Q: What does DFT-r2SCAN give for Pt₂SeS (P4̄m2) (at T = 600 K)?
A: The phonon thermal conductivity in the a direction inside one 100 nm grain is 11 W/(m K), the phonon thermal conductivity in the b direction inside one 100 nm grain is 11 W/(m K) and the κ_L ∥ c (within one 100 nm grain) is 9.7 W/(m K).

Q: What does DFT-r2SCAN give for ScNb₂O₆ (P2₁/c) (remark: has imaginary modes)?
A: The most negative vibrational frequency of the lattice is -164 cm-1.

Task: estimate the r2SCAN+U result for Y₂CoMnO₆ (P2₁/c) (at T = 300 K).
Answer: lattice thermal conductivity along the a axis 6.4 W/(m K), b-direction phonon thermal conductivity k_ph 6.5 W/(m K) and c-axis lattice thermal conductivity 6.6 W/(m K)

Task: estimate the HSE06 + SOC result for Bi₂Sn₃Se₆ (R3̄m).
Answer: σ/τ at zero doping and T = 300 K 0.47 ×10¹⁸ per Ω m s, σ/τ at zero doping and T = 600 K 2.3 ×10¹⁸ per Ω m s and σ/τ at zero doping and T = 900 K 4.8 ×10¹⁸ per Ω m s

Q: What does HSE06 + SOC give for mobile electrons in C₂₀H₂₆O₁₆Zn₂ (P1̄)?
A: The S (600 K, doping 1e+18 cm⁻³) is -693 uV/K, the S (600 K, doping 1e+19 cm⁻³) is -495 uV/K, the S (600 K, doping 1e+20 cm⁻³) is -295 uV/K and the S (600 K, doping 1e+21 cm⁻³) is -82 uV/K.

Task: estimate the r2SCAN + SOC result for mobile electrons in FeAsP (P2₁/c) (remark: The undoped crystal's own electrons and holes change the coefficient by 10 μV/K or more up to 10¹⁹ per cm³ at 600 K and up to 10²⁰ at 900 K, and the second set's often at heavier doping and lower temperature too. Those values hang on the gap, and on giving electrons and holes the same relaxation time. r2SCAN usually makes a gap too narrow).
Answer: maximum power factor per unit relaxation time (PF/τ) at 300 K 12 ×10¹⁰ W/(m K² s), maximum power factor per unit relaxation time (PF/τ) at 600 K 32 ×10¹⁰ W/(m K² s) and maximum power factor per unit relaxation time (PF/τ) at 900 K 47 ×10¹⁰ W/(m K² s)

Task: estimate the r2SCAN + SOC result for Mg₃Zr₂TiN₆ (C2/m) (remark: The undoped crystal's own electrons and holes change the coefficient by 10 μV/K or more up to 10¹⁸ per cm³ at 900 K, and the second set's often at heavier doping and lower temperature too. Those values hang on the gap, and on giving electrons and holes the same relaxation time. r2SCAN usually makes a gap too narrow. HSE06 gives these bands a gap of 1.72 eV).
Answer: relaxation-time-normalized electrical conductivity of the undoped crystal along its most conductive axis at 600 K 0.00025 ×10¹⁸ per Ω m s, relaxation-time-normalized electrical conductivity of the undoped crystal along its most conductive axis at 900 K 0.018 ×10¹⁸ per Ω m s, second-largest principal value of intrinsic σ/τ at 600 K 0.00023 ×10¹⁸ per Ω m s, second-largest principal value of intrinsic σ/τ at 900 K 0.016 ×10¹⁸ per Ω m s, undoped σ/τ along the least conducting axis at 600 K 0.00017 ×10¹⁸ per Ω m s and undoped σ/τ along the least conducting axis at 900 K 0.013 ×10¹⁸ per Ω m s

Q: What does HSE06 + SOC give for BaLaAuTeSe₂ (Cmcm)?
A: The intrinsic carrier concentration at 900 K is 3.6e+15 per cm³.